Simulation summary

DFT-HSE06 gives a neutral Sb-on-Al antisite in Ga3AlP3Sb (Amm2) (32-atom cell, from the pure elements) (remark: doubtful: it includes the strain energy of another functional's geometry) a defect formation energy of 3.37 eV.
DFT-HSE06 predicts that a (100) film of CaZn2AlSi (about 12 Å thick ({100} on the underlying tetragonal axes)) has a vacuum work function of 4.00 eV.